{"compound": "third transition state in the aqueous cleavage of the Si-O bond of Si(OSiH3)2(OCH3)-OSiH3 (a cluster model of SiO2) by HF with H3O⁺", "system": "3 further explicit waters, etchant at 1 mol/L, its parts already together, associative path; at this point: Si-O breaks", "method": "ωB97M-V/SMD//B3LYP-D4", "Wiberg index of the scissile Si–O bond to the leaving group": 0.23, "charge of the central Si in Knizia's intrinsic atomic orbital scheme [e]": 1.94, "leaving-oxygen IAO charge [e]": -0.85}
{"compound": "beta-gallium oxide", "system": "vacant Ga site, charge 0, spin 1/2, on the Ga site with 4 O at a mean 1.84 Å, about C1 symmetry, nucleus: Ga with 4 O at 1.83 to 1.85 Å, 3.98 Å from the atom with the most spin", "method": "HSE", "remark": "this charge is never the stable one", "C_Q(⁶⁹Ga) [MHz]": 16.3, "EFG asymmetry parameter η": 0.51, "net unpaired spin inside the atomic Voronoi polyhedron [electrons]": 0.001, "atomic p spin population ρ_p (PAW sphere) [electrons]": 0.001}
{"compound": "the gas-phase reaction TiCl3Br → TiCl2Br + Cl", "method": "a collision-limit estimate on CCSD(T)//PBE0-D3(BJ)", "remark": "not checked against measurements", "common logarithm of an upper bound on the high-pressure-limit rate constant in s⁻¹ at 200 °C": -24.0, "common logarithm of an upper bound on the high-pressure-limit rate constant in s⁻¹ at 300 °C": -16.8, "common logarithm of an upper bound on the high-pressure-limit rate constant in s⁻¹ at 400 °C": -11.8}
{"compound": "neutral Mg atom interacting with a neutral Te atom in vacuum", "system": "lowest electronic state found, relative to the separated-atom limit", "method": "scalar-relativistic r2SCAN", "remark": "not checked against measurements", "interaction potential at an internuclear distance of 2 Å [eV]": 0.202, "interaction potential at an internuclear distance of 2.2 Å [eV]": -1.233, "interaction potential at an internuclear distance of 2.4 Å [eV]": -1.667}
{"compound": "bare W(110)", "system": "C atom (bonded to 3 H and C) of intact adsorbed EtOH, coverage 0.88 per nm²", "method": "r2SCAN ΔSCF on r2SCAN+rVV10 geometries", "remark": "its lab check passed, but had no case like this", "C 1s XPS peak position on a Fermi-referenced binding-energy scale calibrated with one measured line [eV]": 285.24}
{"compound": "e + GaFCl2 → Cl + GaFCl+ + 2e (dissociative ionization, gas phase)", "method": "CCSD(T)//ωB97X-D3(BJ)", "remark": "not checked against measurements", "E_th (thermochemical, 0 K) [eV]": 12.78}
{"compound": "clean Mo(110) surface", "system": "bis(tert-butylimido)bis(dimethylamido)molybdenum adsorbed on a full inhibitor layer of bis(dimethylamino)dimethylsilane (bound by SiMe2(NMe2)2 → SiC6H17N2* + ½ H2; 2.0 per nm²), supercell area of 1.54 nm²", "method": "transition-state theory on optB88-vdW//r2SCAN+rVV10", "remark": "not checked against measurements; with estimated vibrations", "log10 of the molecular desorption rate constant in s⁻¹ at 150 °C": 8.9, "log10 of the molecular desorption rate constant in s⁻¹ at 250 °C": 11.0, "log10 of the molecular desorption rate constant in s⁻¹ at 350 °C": 12.4}
{"compound": "monoclinic hafnium oxide", "system": "complex of H at an interstitial site and Al incorporated on the Hf sublattice, charge +1, spin 1/2, about C1 symmetry, nucleus: O with 3 Hf at 2.13 to 2.20 Å, with the most spin", "method": "r2SCAN on HSE06 geometries", "remark": "a lower, rearranged state exists; in a test radical the isotropic part was over 25% off the all-electron value", "isotropic part of the ¹⁷O hyperfine tensor [MHz]": -87.2, "A_dip(¹⁷O) (A∥ = A_iso + 2A_dip) [MHz]": -104}
{"compound": "gas-phase dissociative ionization e⁻ + Sn(NMe2) → Sn + NMe2⁺ + 2 e⁻", "method": "PBE0-D3(BJ)//ωB97X-D3(BJ)", "remark": "not checked against measurements; an atom's spin-orbit lowering may be too small; a ground state's spin is unsure; the ion is taken intact, though it has a lower isomer", "E_th (thermochemical, 0 K) [eV]": 11.14}
{"compound": "aqueous complex-formation reaction Co(C2H4NO2)(H2O)4⁺ + C2H4NO2⁻ = Co(C2H4NO2)2(H2O)2⁰ + 2 H2O", "system": "ligand, in any protonation state: glycinate", "method": "PBE0-D3(BJ)/SMD//B3LYP-D4 with no outer waters", "remark": "the same calculation in ωB97M-V/SMD missed its lab check; the method's mean absolute error on like measurements is 8.8 log units", "log₁₀ K_bind (25 °C)": 10.1}
{"compound": "gallium phosphide (GaP)", "space_group": "F-43m, no. 216", "system": "substitutional Bi on the P sublattice at an anti-phase boundary on (110), after shear displacement parallel to the boundary plane, starting from the ideal structure, defect charge q = 0", "method": "r2SCAN (VASP)", "Bader charge of Bi at the site nearest the fault plane [e]": 0.0, "closest bismuth–phosphorus contact at the position nearest the plane of the fault [angstrom]": 2.568, "off-center displacement of Bi at the site closest to the fault plane [angstrom]": 0.11, "Bader charge on Bi in the bulk-like region far from the fault [e]": -0.4, "d_min(Bi–Ga) far from the fault [angstrom]": 2.601, "off-site shift Δr(Bi) at a site remote from the fault [angstrom]": 0.00}
{"compound": "Al-for-Zn substitution at the (10-10) 180° domain wall of wurtzite-structure ZnO", "system": "IDB* (zigzag) domain wall, total defect charge q = +1, one per 201 Å² of wall area", "method": "r2SCAN on r2SCAN+rVV10 geometries", "remark": "not checked against measurements; uncorrected for its images' field, which can attract the wall", "defect–domain-wall binding energy (positive = attractive) [eV]": 0.120, "absolute energy difference between the two domains [eV]": 0.002}
{"compound": "the gas-phase dissociative ionization e⁻ + MoFCl3 → MoFCl2⁺ + Cl + 2 e⁻", "method": "PBE0-D3(BJ)//ωB97X-D3(BJ)", "remark": "not checked against measurements", "E_th (thermochemical, 0 K) [eV]": 12.48}
{"compound": "the reaction cyclo[CCCHCHCH]* → cyclo[CCCCHCH]* + H* on Al-terminated RuAl(100)", "method": "harmonic transition-state theory on optB88-vdW//rev-vdW-DF2", "remark": "the same calculation in rev-vdW-DF2 missed its lab check on barriers", "base-10 logarithm of the forward reaction rate constant in s⁻¹ at 200 °C": -10.1, "base-10 logarithm of the forward reaction rate constant in s⁻¹ at 300 °C": -5.9, "base-10 logarithm of the forward reaction rate constant in s⁻¹ at 400 °C": -3.0, "log10 k_b (s⁻¹ per site, unit coverages) at 300 °C": 3.9}
{"compound": "amorphous In-Ga-Zn oxide (In:Ga:Zn = 4:1:1)", "system": "Ga atom (bonded to 4 O; 3.09 Å from the defect) at interstitial H (charge -1; as H on metal; nearest metals Zn at 1.7 Å, Ga at 1.7 Å, Zn at 2.3 Å, Zn at 2.7 Å and Ga at 3.1 Å)", "method": "HSE06 on r2SCAN geometries", "remark": "such values missed their lab check; a learned potential made the glass; usually not the lowest form at this charge", "⁷¹Ga C_Q [MHz]": 14.8}
{"compound": "cyclo[C(CH2CH3)(O)CHCHCHCH]* → EtCp* + O* on Co(0001)", "method": "RPBE//rev-vdW-DF2", "forward activation barrier from the adsorbed reactant [eV]": 0.40}
{"compound": "gaseous RhBr3", "method": "PBE0-D3(BJ)", "remark": "a ground state's spin is unsure", "ΔE_ST (E_T − E_S) [kJ mol⁻¹]": -6.4, "energy of the quintet relative to the singlet [kJ/mol]": 13.6}
{"compound": "amorphous InGaZnO4 of low density (4.75 g/cm³)", "system": "O atom (of a hydroxyl; neighbours In at 2.18 Å (which has 5 O), In at 2.20 Å (6 O); H at 0.970 Å; 0.97 Å from the defect) at interstitial H (charge +1; as a hydroxyl; nearest metals In at 2.6 Å, In at 2.6 Å, Ga at 2.8 Å, Zn at 3.4 Å and In at 3.5 Å)", "method": "LAK ΔSCF on r2SCAN geometries", "remark": "a learned potential made the glass; without the cell's charged background, about 0.2 eV higher per unit of positive charge", "O 1s core-level shift (CLS) from the mean O binding energy in the pristine film [eV]": 1.60}
{"compound": "densified non-crystalline SiO2", "system": "one Kr atom, single-cell bottleneck in a ring containing 9 silicon and 9 oxygen atoms, center-to-nearest-atom distance 2.16 Å in the pristine glass, closest approach 2.62 Å between Kr and O", "method": "r2SCAN+rVV10", "remark": "the glass is a bond-switching model", "site-to-site jump distance across the barrier [angstrom]": 8.4, "largest shift in position of a glass atom from before to after the hop [angstrom]": 0.8, "saddle-point energy of that single hop relative to its higher-energy endpoint (lower-precision settings) [eV]": 1.25, "saddle-point energy of that single hop relative to its lower-energy endpoint (lower-precision settings) [eV]": 2.74}
{"compound": "gaseous Mo(allyl)(CO)2⁻", "system": "singlet, anion of: (allyl)dicarbonylmolybdenum", "method": "ωB97M-V//ωB97X-D3(BJ)", "electronic energy difference (triplet minus singlet) [eV]": 0.21}
{"compound": "In-doped 4H-SiC (P6₃mc, 1.0×10²¹ cm⁻³, 2.08% of Si sites substituted)", "system": "r2SCAN cell dimensions of the dopant-free crystal, periodic neutral dopants, h site 4-fold coordinated by C, local point group 3m, spin-orbit effects excluded", "method": "HSE06 on r2SCAN geometries", "remark": "not checked against measurements; another form is close in energy, and other methods may prefer it; its carriers are neither clearly free nor bound", "band velocity relative to the undoped band's (corrected for the array's band folding, valence band, at the level that one hole per dopant would reach)": 0.79, "spectral weight kept by the valence band after unfolding, at the nominal E_F for one hole per dopant [%]": 66, "share of the band on In (valence band, at the level that one hole per dopant would reach) [%]": 7.1, "share of the band on the replaced atom before doping (valence band, at the level that one hole per dopant would reach) [%]": 0.5}
{"compound": "rhodium silicide (RhSi)", "space_group": "Pnma, no. 62", "system": "Si-on-Rh antisite defect", "method": "r²SCAN", "point-defect relaxation volume from a 96-site supercell calculation [Å³]": 2.0, "QTAIM charge of the Si antisite atom [e]": 0.21}
{"compound": "Bi atom adsorbed on the surface of a freestanding 1T-SnSe2 monolayer", "method": "HSE", "remark": "such sites, shapes and spins missed their lab check", "perpendicular height of the Bi atom above the sheet's outermost atomic plane for q = +1 [angstrom]": 0.77, "net Bader charge of Bi in the +1 charge state [e]": 0.87, "μ_spin, net, at charge -1 [μ_B]": 0.0, "shortest Bi–Se interatomic distance at charge -1 [angstrom]": 2.64, "perpendicular height of the Bi atom above the sheet's outermost atomic plane for q = -1 [angstrom]": 1.63, "net Bader charge of Bi in the -1 charge state [e]": 0.82}
{"compound": "ZrO2 + 6.25 at.% Si (cation basis), orthorhombic Pbca, antipolar", "system": "coherent with the (111) plane of the polar phase at -2% biaxial strain, in its own most stable orientation, one SQS supercell (Zr30Si2O64)", "method": "r2SCAN+rVV10", "effective coordination number of silicon": 4.3, "average first-shell bond length of Si [angstrom]": 1.714, "effective coordination number of zirconium": 6.7, "average first-shell bond length of Zr [angstrom]": 2.135, "effective coordination number of oxygen": 3.1, "average first-shell bond length of O [angstrom]": 2.081}